indium gallium oxide (amorphous, 1 In per 5 Ga), metal with the most spin at an O vacancy holding one H (charge 0; with one electron trapped on metals) by DFT (r2SCAN) (remark: not checked against measurements; a learned potential made the glass; this method's Ga and In couplings were 30 to 70% too small in two measured radicals; the isotropic part lacks core polarization; such forms are almost never the stable ones; some sites may ionize in a larger cell) => isotropic ⁶⁹Ga hyperfine coupling (mean over 8 sites where that is Ga) 2668 MHz, isotropic ⁶⁹Ga hyperfine coupling (lowest of 8 sites where that is Ga) 1089 MHz, isotropic ⁶⁹Ga hyperfine coupling (highest of 8 sites where that is Ga) 3863 MHz, scatter (1σ) of the isotropic ⁶⁹Ga hyperfine coupling (over 8 sites where that is Ga) 1088 MHz
amorphous In-Ga-Zn oxide (In:Ga:Zn = 1:4:1), Ga atom (neighbours O at 1.91, 1.92, 1.94, 1.99, 2.11 and 2.26 Å; nearest metal Ga at 3.08 Å; 4.85 Å from the defect) at an O vacancy (charge +1; the missing O was bonded to 1 In, 2 Ga and 1 Zn; nearest metals Ga at 1.7 Å, Zn at 2.0 Å, Ga at 2.3 Å, In at 2.4 Å and Ga at 3.5 Å) by LAK on r²SCAN geometries (remark: not checked against measurements; a learned potential made the glass; the isotropic part lacks core polarization; this form is never the stable one in HSE06) => isotropic ⁶⁹Ga hyperfine coupling 37.8 MHz, principal ⁶⁹Ga hyperfine value (smallest in size) 36.2 MHz, principal ⁶⁹Ga hyperfine value (middle in size) 36.4 MHz, principal ⁶⁹Ga hyperfine value (largest in size) 40.9 MHz
underdense amorphous InGaZnO4 of density 5.53 g/cm³, Ga atom (neighbours O at 1.84, 1.87, 1.88 and 1.90 Å; nearest metal Zn at 3.21 Å; 4.65 Å from the defect) at an O vacancy (charge +1; the missing O was bonded to 1 In, 1 Ga and 1 Zn; nearest metals Ga at 1.9 Å, In at 2.1 Å, Zn at 2.7 Å, Zn at 2.8 Å and Zn at 3.4 Å) by HSE06 on r²SCAN geometries (remark: not checked against measurements; a learned potential made the glass; it may ionize in a larger cell; this method's Ga and In couplings were 30 to 70% too small in two measured radicals; the isotropic part lacks core polarization; this form is never the stable one in HSE06) => isotropic ⁶⁹Ga hyperfine coupling 72.3 MHz, principal ⁶⁹Ga hyperfine value (smallest in size) 70.2 MHz, principal ⁶⁹Ga hyperfine value (middle in size) 70.4 MHz, principal ⁶⁹Ga hyperfine value (largest in size) 76.4 MHz
amorphous Ga-Zn oxide (Ga:Zn = 5:1), Ga atom (neighbours O at 1.87, 1.88, 1.98, 1.99 and 2.01 Å; nearest metal Ga at 2.71 Å; 4.67 Å from the defect) at an O vacancy holding one H (charge 0; as H on metal; the missing O was bonded to 3 Ga and 1 Zn; nearest metals Ga at 1.6 Å, Ga at 1.9 Å, Ga at 2.3 Å, Zn at 2.7 Å and Ga at 3.4 Å) by HSE06 on r²SCAN geometries (remark: not checked against measurements; a learned potential made the glass; this method's Ga and In couplings were 30 to 70% too small in two measured radicals; the isotropic part lacks core polarization; this form is never the stable one in HSE06) => isotropic ⁶⁹Ga hyperfine coupling 23.5 MHz, principal ⁶⁹Ga hyperfine value (smallest in size) 22.6 MHz, principal ⁶⁹Ga hyperfine value (middle in size) 22.7 MHz, principal ⁶⁹Ga hyperfine value (largest in size) 25.3 MHz
amorphous Ga2O3, Ga atom (neighbours O at 1.89, 1.93, 1.94 and 1.99 Å; H at 1.62 Å; nearest metal Ga at 2.78 Å; 1.62 Å from the defect) at an O vacancy holding one H (charge 0; as H on metal; the missing O was bonded to 3 Ga; nearest metals Ga at 1.8 Å, Ga at 2.0 Å, Ga at 2.2 Å, Ga at 3.2 Å and Ga at 3.3 Å) by DFT (r2SCAN) (remark: not checked against measurements; a learned potential made the glass; this method's Ga and In couplings were 30 to 70% too small in two measured radicals; the isotropic part lacks core polarization; this form is never the stable one in HSE06) => isotropic ⁶⁹Ga hyperfine coupling 450 MHz, principal ⁶⁹Ga hyperfine value (smallest in size) 433 MHz, principal ⁶⁹Ga hyperfine value (middle in size) 434 MHz, principal ⁶⁹Ga hyperfine value (largest in size) 483 MHz
amorphous Ga-Zn oxide (Ga:Zn = 1:1), Ga atom (neighbours O at 1.83, 1.85, 1.86 and 1.92 Å; nearest metal Zn at 2.93 Å; 6.03 Å from the defect) at an O vacancy holding one H (charge 0; as H on metal; the missing O was bonded to 3 Ga; nearest metals Ga at 1.8 Å, Ga at 1.9 Å, Ga at 2.3 Å, Zn at 3.1 Å and Zn at 3.2 Å) by HSE06 on r²SCAN geometries (remark: not checked against measurements; a learned potential made the glass; this method's Ga and In couplings were 30 to 70% too small in two measured radicals; the isotropic part lacks core polarization; this form is never the stable one in HSE06) => isotropic ⁶⁹Ga hyperfine coupling -16.3 MHz, principal ⁶⁹Ga hyperfine value (smallest in size) -15.9 MHz, principal ⁶⁹Ga hyperfine value (middle in size) -16.3 MHz, principal ⁶⁹Ga hyperfine value (largest in size) -16.8 MHz
indium gallium oxide (amorphous, 1 In per 2 Ga), Ga atom (neighbours O at 1.86, 1.90, 1.92, 1.98 and 2.07 Å; nearest metal Ga at 2.87 Å; 4.14 Å from the defect) at an O vacancy (charge +1; the missing O was bonded to 1 In and 2 Ga; nearest metals Ga at 1.5 Å, Ga at 2.1 Å, In at 2.2 Å, Ga at 3.4 Å and Ga at 3.4 Å) by LAK on r²SCAN geometries (remark: not checked against measurements; a learned potential made the glass; the isotropic part lacks core polarization; this form is never the stable one in HSE06) => isotropic ⁶⁹Ga hyperfine coupling 14.1 MHz, principal ⁶⁹Ga hyperfine value (smallest in size) 12.1 MHz, principal ⁶⁹Ga hyperfine value (middle in size) 12.5 MHz, principal ⁶⁹Ga hyperfine value (largest in size) 17.5 MHz
amorphous InGaZnO_x (In/Ga/Zn molar ratio 1/3/2), Ga atom (neighbours O at 1.78, 1.84 and 1.88 Å; nearest metal In at 3.11 Å; 1.77 Å from the defect) at an O vacancy (charge +1; the missing O was bonded to 2 Ga and 1 Zn; nearest metals Ga at 1.8 Å, Ga at 1.8 Å, Zn at 2.1 Å, Ga at 2.9 Å and Zn at 3.5 Å) by DFT (r2SCAN) (remark: not checked against measurements; a learned potential made the glass; this method's Ga and In couplings were 30 to 70% too small in two measured radicals; the isotropic part lacks core polarization; this form is never the stable one in HSE06) => isotropic ⁶⁹Ga hyperfine coupling 475 MHz, principal ⁶⁹Ga hyperfine value (smallest in size) 433 MHz, principal ⁶⁹Ga hyperfine value (middle in size) 437 MHz, principal ⁶⁹Ga hyperfine value (largest in size) 556 MHz
gallium zinc oxide (amorphous, 1 Ga per 2 Zn), Ga atom (neighbours O at 1.85, 1.93, 1.97 and 1.99 Å; H at 1.95 Å; nearest metal Zn at 2.90 Å; 1.95 Å from the defect) at interstitial H (charge 0; as H on metal; nearest metals Zn at 1.7 Å, Ga at 1.9 Å, Ga at 2.7 Å, Zn at 2.9 Å and Ga at 2.9 Å) by HSE06 on r²SCAN geometries (remark: a learned potential made the glass; the structure isn't a minimum in HSE06; this method's Ga and In couplings were 30 to 70% too small in two measured radicals; the isotropic part lacks core polarization; this form is never the stable one in HSE06) => isotropic ⁶⁹Ga hyperfine coupling -144 MHz, principal ⁶⁹Ga hyperfine value (smallest in size) -131 MHz, principal ⁶⁹Ga hyperfine value (middle in size) -148 MHz, principal ⁶⁹Ga hyperfine value (largest in size) -152 MHz
amorphous In-Ga-Zn oxide (In:Ga:Zn = 1:2:1), Ga atom (neighbours O at 1.82, 1.84, 1.86 and 1.89 Å; nearest metal Ga at 3.07 Å; 4.44 Å from the defect) at an O vacancy (charge +1; the missing O was bonded to 1 In and 2 Ga; nearest metals Ga at 1.7 Å, In at 1.8 Å, Ga at 2.8 Å, Zn at 3.3 Å and Ga at 3.4 Å) by HSE06 on r²SCAN geometries (remark: not checked against measurements; a learned potential made the glass; this method's Ga and In couplings were 30 to 70% too small in two measured radicals; the isotropic part lacks core polarization; this form is never the stable one in HSE06) => isotropic ⁶⁹Ga hyperfine coupling 34.4 MHz, principal ⁶⁹Ga hyperfine value (smallest in size) 32.7 MHz, principal ⁶⁹Ga hyperfine value (middle in size) 33.1 MHz, principal ⁶⁹Ga hyperfine value (largest in size) 37.3 MHz
amorphous Ga-Zn oxide (Ga:Zn = 1:5), Ga atom (neighbours O at 1.84, 1.90, 1.93, 1.93 and 2.18 Å; nearest metal Ga at 2.86 Å; 3.8 Å from the defect) at an O vacancy (charge +1; the missing O was bonded to 1 Ga and 3 Zn; nearest metals Ga at 1.7 Å, Zn at 1.9 Å, Zn at 2.5 Å, Zn at 2.7 Å and Ga at 3.2 Å) by HSE06 on r²SCAN geometries (remark: not checked against measurements; a learned potential made the glass; this method's Ga and In couplings were 30 to 70% too small in two measured radicals; the isotropic part lacks core polarization; this form is never the stable one in HSE06) => isotropic ⁶⁹Ga hyperfine coupling 26.6 MHz, principal ⁶⁹Ga hyperfine value (smallest in size) 23.9 MHz, principal ⁶⁹Ga hyperfine value (middle in size) 24.1 MHz, principal ⁶⁹Ga hyperfine value (largest in size) 31.6 MHz
gallium zinc oxide (amorphous, 2 Ga per 1 Zn), metal with the most spin at an O vacancy (charge +1) by DFT (r2SCAN) (remark: not checked against measurements; a learned potential made the glass; this method's Ga and In couplings were 30 to 70% too small in two measured radicals; the isotropic part lacks core polarization; such forms are almost never the stable ones; some sites may ionize in a larger cell) => isotropic ⁶⁹Ga hyperfine coupling (mean over 23 sites where that is Ga) 1972 MHz, isotropic ⁶⁹Ga hyperfine coupling (lowest of 23 sites where that is Ga) 958 MHz, isotropic ⁶⁹Ga hyperfine coupling (highest of 23 sites where that is Ga) 3353 MHz, scatter (1σ) of the isotropic ⁶⁹Ga hyperfine coupling (over 23 sites where that is Ga) 765 MHz, isotropic ⁶⁹Ga hyperfine coupling (mean over the 20 sites where it's bonded to 3 O) 2064 MHz, isotropic ⁶⁹Ga hyperfine coupling (mean over the 3 sites where it's bonded to 4 O) 1354 MHz